Crystal, System, Functional, Remark, Result
amorphous In-Ga-Zn oxide (In:Ga:Zn = 1:2:1), "Zn atom (bonded to 4 O; 3.24 Å from the defect) at an O vacancy holding one H (charge -1; as H on metal; the missing O was bonded to 1 In, 1 Ga and 1 Zn; nearest metals Ga at 1.6 Å, Zn at 1.7 Å, In at 2.5 Å, Zn at 3.2 Å and Ga at 3.2 Å)", DFT-r2SCAN, "such values missed their lab check; a learned potential made the glass; metals trap two of the electrons, and in HSE06 such forms are almost never as stable as charge +1", ⁶⁷Zn NMR quadrupolar coupling parameter C_Q 26.6 MHz; quadrupolar asymmetry parameter ηQ 0.06
"indium zinc oxide (amorphous, 1 In per 3 Zn)", "Zn atom (bonded to 4 O; to 3 O without the defect; 2.40 Å from the defect) at interstitial H (charge -1; as a hydroxyl; nearest metals Zn at 2.3 Å, Zn at 2.4 Å, Zn at 2.4 Å, In at 2.7 Å and Zn at 2.8 Å)", DFT-r2SCAN, "such values missed their lab check; a learned potential made the glass; it may ionize in a larger cell; metals trap two of the electrons, and in HSE06 such forms are almost never as stable as charge +1; includes a lasting rearrangement of the glass", ⁶⁷Zn NMR quadrupolar coupling parameter C_Q 29.9 MHz; quadrupolar asymmetry parameter ηQ 0.56
amorphous oxide with a metal composition of In:Ga:Zn = 5:1:3, "Zn atom (bonded to 4 O; 2.27 Å from the defect) at an O vacancy holding two H (charge +2; as one H on metal and a hydroxyl; the missing O was bonded to 2 In, 1 Ga and 1 Zn; nearest metals In at 2.2 Å, Zn at 2.2 Å, In at 2.3 Å, Ga at 2.3 Å and In at 3.4 Å)", DFT-r2SCAN, such values missed their lab check; a learned potential made the glass, ⁶⁷Zn NMR quadrupolar coupling parameter C_Q -22.0 MHz; quadrupolar asymmetry parameter ηQ 0.57
"gallium zinc oxide (amorphous, 1 Ga per 2 Zn)", "Zn atom (bonded to 4 O at 1.96 to 2.16 Å), pristine, quenched model 4", DFT-r2SCAN, such values missed their lab check; a learned potential made the glass, ⁶⁷Zn NMR quadrupolar coupling parameter C_Q 31.5 MHz; quadrupolar asymmetry parameter ηQ 0.19
"gallium zinc oxide (amorphous, 1 Ga per 5 Zn)", "Zn atom (bonded to 4 O; 3.83 Å from the defect) at an O vacancy holding one H (charge -1; as H on metal; the missing O was bonded to 1 Ga and 3 Zn; nearest metals Ga at 1.7 Å, Zn at 1.8 Å, Zn at 2.3 Å, Zn at 2.6 Å and Zn at 3.1 Å)", HSE06 on r2SCAN geometries, "such values missed their lab check; a learned potential made the glass; it may ionize in a larger cell; metals trap two of the electrons, and in HSE06 such forms are almost never as stable as charge +1; the sign means little, as η is near 1", ⁶⁷Zn NMR quadrupolar coupling parameter C_Q -22.4 MHz
amorphous In-Ga-Zn oxide (In:Ga:Zn = 5:1:6), "Zn atom (bonded to 4 O and 1 H; to 4 O without the defect; 2.07 Å from the defect) at an O vacancy holding one H (charge -1; as H on metal; the missing O was bonded to 4 Zn; nearest metals Zn at 1.8 Å, Zn at 1.9 Å, Zn at 2.1 Å, Zn at 2.1 Å and Ga at 3.5 Å)", DFT-r2SCAN, "such values missed their lab check; a learned potential made the glass; it may ionize in a larger cell; metals trap two of the electrons, and in HSE06 such forms are almost never as stable as charge +1", ⁶⁷Zn NMR quadrupolar coupling parameter C_Q 22.0 MHz; quadrupolar asymmetry parameter ηQ 0.57
"gallium zinc oxide (amorphous, 2 Ga per 1 Zn)", "Zn atom (bonded to 4 O and 1 H; to 4 O without the defect; 1.76 Å from the defect) at interstitial H (charge -1; as H on metal; nearest metals Ga at 1.6 Å, Zn at 1.8 Å, Ga at 3.0 Å, Ga at 3.1 Å and Ga at 3.2 Å)", DFT-r2SCAN, such values missed their lab check; a learned potential made the glass; usually not the lowest form at this charge; includes a lasting rearrangement of the glass, ⁶⁷Zn NMR quadrupolar coupling parameter C_Q 19.8 MHz; quadrupolar asymmetry parameter ηQ 0.41
amorphous In-Zn oxide (In:Zn = 1:2), "Zn atom (bonded to 4 O; 3.68 Å from the defect) at an O vacancy holding two H (charge 0; as two H on metals; the missing O was bonded to 2 In and 1 Zn; nearest metals Zn at 1.8 Å, In at 1.9 Å, In at 2.4 Å, In at 3.1 Å and Zn at 3.6 Å)", HSE06 on r2SCAN geometries, such values missed their lab check; a learned potential made the glass, ⁶⁷Zn NMR quadrupolar coupling parameter C_Q 19.4 MHz
"indium zinc oxide (amorphous, 2 In per 1 Zn)", "Zn atom (bonded to 4 O; 2.67 Å from the defect) at an O vacancy holding one H (charge +1; as H on metal; the missing O was bonded to 3 In and 1 Zn; nearest metals In at 2.1 Å, In at 2.2 Å, In at 2.5 Å, Zn at 2.7 Å and In at 3.6 Å)", LAK on r2SCAN geometries, such values missed their lab check; a learned potential made the glass; includes a lasting rearrangement of the glass, ⁶⁷Zn NMR quadrupolar coupling parameter C_Q 35.5 MHz
amorphous oxide with a metal composition of In:Ga:Zn = 1:3:6, "Zn atom (with a share of the trapped electrons; neighbours O at 1.93 and 1.98 Å; nearest metal Zn at 2.47 Å; 1.63 Å from the defect) at an O vacancy with one H 4.2 Å away (charge -1; as H on metal; the missing O was bonded to 1 Ga and 3 Zn; the metals nearest to the vacant site are Zn at 1.4 Å, Zn at 1.4 Å, Zn at 1.6 Å, Zn at 3.4 Å and Zn at 3.4 Å)", LAK on r2SCAN geometries, "such values missed their lab check; a learned potential made the glass; metals trap two of the electrons, and in HSE06 such forms are almost never as stable as charge +1", ⁶⁷Zn NMR quadrupolar coupling parameter C_Q 45.3 MHz; quadrupolar asymmetry parameter ηQ 0.35
amorphous oxide with a metal composition of In:Ga:Zn = 2:1:3, "Zn atom (bonded to 4 O; 3.41 Å from the defect) at an O vacancy (charge +2; the missing O was bonded to 3 In and 1 Zn; nearest metals In at 2.1 Å, In at 2.4 Å, In at 2.7 Å, Zn at 2.8 Å and Zn at 3.4 Å)", LAK on r2SCAN geometries, such values missed their lab check; a learned potential made the glass; includes a lasting rearrangement of the glass, ⁶⁷Zn NMR quadrupolar coupling parameter C_Q -16.9 MHz
amorphous In-Ga-Zn oxide (In:Ga:Zn = 3:2:1), "Zn atom (bonded to 5 O and 1 H; to 5 O without the defect; 1.82 Å from the defect) at interstitial H (charge -1; as H on metal; nearest metals Zn at 1.7 Å, Zn at 1.8 Å, Ga at 3.1 Å, Zn at 3.1 Å and Ga at 3.2 Å)", LAK on r2SCAN geometries, such values missed their lab check; a learned potential made the glass; usually not the lowest form at this charge, ⁶⁷Zn NMR quadrupolar coupling parameter C_Q 5.3 MHz
amorphous oxide with a metal composition of In:Ga:Zn = 2:1:1, "Zn atom (bonded to 4 O; 3.34 Å from the defect) at an O vacancy (charge 0; the missing O was bonded to 1 In and 2 Ga; nearest metals Ga at 1.1 Å, Ga at 1.7 Å, In at 2.6 Å, In at 3.0 Å and Zn at 3.3 Å)", LAK on r2SCAN geometries, such values missed their lab check; a learned potential made the glass, ⁶⁷Zn NMR quadrupolar coupling parameter C_Q -18.1 MHz
amorphous oxide with a metal composition of In:Ga:Zn = 4:1:1, "Zn atom (bonded to 4 O at 1.92 to 2.07 Å), pristine, quenched model 7", DFT-r2SCAN, such values missed their lab check; a learned potential made the glass, ⁶⁷Zn NMR quadrupolar coupling parameter C_Q 19.6 MHz; quadrupolar asymmetry parameter ηQ 0.75
amorphous In-Zn oxide (In:Zn = 1:1), "Zn atom (bonded to 4 O; 3.66 Å from the defect) (the higher in coupling of 2 such) at an O vacancy holding one H (charge -1; as H on metal; the missing O was bonded to 1 In and 2 Zn; nearest metals Zn at 1.7 Å, Zn at 1.9 Å, In at 2.1 Å, Zn at 3.3 Å and Zn at 3.5 Å)", HSE06 on r2SCAN geometries, "such values missed their lab check; a learned potential made the glass; it may ionize in a larger cell; metals trap two of the electrons, and in HSE06 such forms are almost never as stable as charge +1", ⁶⁷Zn NMR quadrupolar coupling parameter C_Q -14.9 MHz
amorphous In-Zn oxide (In:Zn = 1:5), "Zn atom (bonded to 4 O at 1.92 to 2.04 Å), defect-free, quenched sample 5", DFT-r2SCAN, such values missed their lab check; a learned potential made the glass, ⁶⁷Zn NMR quadrupolar coupling parameter C_Q 23.1 MHz; quadrupolar asymmetry parameter ηQ 0.14
"gallium zinc oxide (amorphous, 5 Ga per 1 Zn)", "Zn atom (bonded to 5 O; 2.37 Å from the defect) at interstitial H (charge +1; as a hydroxyl; nearest metals Ga at 2.3 Å, Zn at 2.4 Å, Zn at 2.8 Å, Ga at 3.0 Å and Ga at 3.3 Å)", HSE06 on r2SCAN geometries, such values missed their lab check; a learned potential made the glass, ⁶⁷Zn NMR quadrupolar coupling parameter C_Q -6.9 MHz
"gallium zinc oxide (amorphous, 1 Ga per 1 Zn)", "Zn atom (bonded to 4 O at 1.94 to 2.14 Å) (the higher in coupling of 2 such), pristine, quenched model 4", DFT-r2SCAN, such values missed their lab check; a learned potential made the glass, ⁶⁷Zn NMR quadrupolar coupling parameter C_Q 18.3 MHz; quadrupolar asymmetry parameter ηQ 0.46
amorphous oxide with a metal composition of In:Ga:Zn = 1:1:2, "Zn atom (neighbours O at 1.85, 1.87 and 1.96 Å; nearest metal Zn at 2.94 Å; 2.37 Å from the defect) at an O vacancy (charge +2; the missing O was bonded to 4 Zn; nearest metals Zn at 1.9 Å, Zn at 2.2 Å, Zn at 2.4 Å, Zn at 2.7 Å and Zn at 2.9 Å)", HSE06 on r2SCAN geometries, such values missed their lab check; a learned potential made the glass, ⁶⁷Zn NMR quadrupolar coupling parameter C_Q 52.5 MHz; quadrupolar asymmetry parameter ηQ 0.50
amorphous oxide with a metal composition of In:Ga:Zn = 1:1:4, "Zn atom (bonded to 4 O; 3.98 Å from the defect) at interstitial H (charge +1; as a hydroxyl; nearest metals Zn at 2.3 Å, Ga at 2.4 Å, Zn at 2.5 Å, Ga at 2.6 Å and Zn at 3.1 Å)", HSE06 on r2SCAN geometries, such values missed their lab check; a learned potential made the glass; includes a lasting rearrangement of the glass, ⁶⁷Zn NMR quadrupolar coupling parameter C_Q 14.5 MHz
"indium zinc oxide (amorphous, 5 In per 1 Zn)", "Zn atom (bonded to 4 O; 3.80 Å from the defect) at an O vacancy (charge +2; the missing O was bonded to 3 In; nearest metals In at 2.3 Å, In at 2.5 Å, In at 3.2 Å, In at 3.6 Å and In at 3.7 Å)", LAK on r2SCAN geometries, such values missed their lab check; a learned potential made the glass; includes a lasting rearrangement of the glass, ⁶⁷Zn NMR quadrupolar coupling parameter C_Q -25.9 MHz